{"formula": "Y2Se3(010) slab", "sg": "C2/c", "case": "12.0-Å-thick slab", "xc": "HSE06", "mean distance to the nearest neighbour [Å]": 2.750, "distance between the film's outermost nuclei [Å]": 10.11, "shortest distance between two atoms [Å]": 2.682}
{"formula": "SrI2(010) slab", "sg": "Pbca", "case": "22.7-Å-thick slab", "xc": "HSE06", "calculated smallest direct gap [eV]": 4.596}
{"formula": "AgAlSe2(10-10) slab", "sg": "R-3m", "case": "5.4-Å-thick slab", "xc": "TASK", "work function [eV]": 5.02}
{"formula": "Cu2HfSe2S", "sg": "P21/m", "xc": "HSE06", "calculated band gap [eV]": 1.24}
{"formula": "SrNi2P2", "sg": "I4/mmm", "xc": "LDA", "remark": "doubtful: it includes the strain energy of another functional's geometry", "formation energy [eV per atom]": -0.88}
{"formula": "BaAgZn2", "sg": "R-3m", "xc": "MACE-MPA-0 (machine-learned potential)", "remark": "without LO-TO splitting", "highest zone-center phonon frequency [cm⁻¹]": 147}
{"formula": "In3Sn", "sg": "I4/mmm", "xc": "PBEsol", "density of states within about 0.2 eV of the Fermi level [states/eV per atom]": 0.448, "mean Fermi velocity [10⁵ m/s]": 13.15, "elastic constant C11 [GPa]": 45.21, "elastic constant C12 [GPa]": 51.09, "elastic constant C13 [GPa]": 47.32, "elastic constant C33 [GPa]": 50.29}
{"formula": "InAl2As3", "sg": "Cc", "xc": "r²SCAN+D4", "remark": "doubtful", "mean electron effective mass [electron masses]": 0.11}
{"formula": "HfRuFeGa(110) slab", "sg": "F-43m", "case": "4.3-Å-thick slab", "xc": "HISS", "net magnetic moment [μB per atom]": 0.67}
{"formula": "Fr3Cu3As2", "sg": "R-3m", "case": "point defect Va_Cu^×, 32-atom host supercell", "xc": "HSE06", "calculated widest gap near the Fermi level [eV]": 1.225, "calculated gap between filled and empty levels [eV]": 0.000}
{"formula": "ScTi3(001) slab", "sg": "Pmmn", "case": "5.2-Å-thick slab", "xc": "HSE06", "density of states within about 0.2 eV of the Fermi level [states/eV per atom]": 1.131}
{"formula": "Co5CuAl6", "sg": "Cmmm", "case": "(010) surface, 12.1 Å film", "xc": "r²SCAN", "remark": "doubtful: the run may have ended in a false, metastable or unconverged electronic or spin state", "density of states within about 0.2 eV of the Fermi level [states/eV per atom]": 0.436, "spin polarisation near the Fermi level [%]": 7.52, "largest spin moment on one atom [μB]": 1.042}
{"formula": "Cs2PtF6(11-20) slab", "sg": "P-3m1", "case": "12.4-Å-thick slab", "xc": "r²SCAN", "calculated band gap [eV]": 2.51}
{"formula": "LaYSbO2", "sg": "I4mm", "case": "neutral Sb vacancy, 25-atom cell", "xc": "PBEsol", "remark": "doubtful: the cell's symmetry or starting geometry may have kept it from a lower structure", "density of states within about 0.4 eV of the Fermi level [states/eV per atom]": 0.212}
{"formula": "HfZrCSb", "sg": "P63mc", "case": "point defect Va_Sb^×, 32-atom host supercell", "xc": "PBEsol", "density of states within about 0.4 eV of the Fermi level [states/eV per atom]": 0.492}
{"formula": "Ba2CN2I2", "sg": "C2/m", "case": "(010) surface, 11.9 Å film", "xc": "HSE06", "mean distance to the nearest neighbour [Å]": 2.266, "distance between the film's outermost nuclei [Å]": 10.50, "shortest distance between two atoms [Å]": 1.226}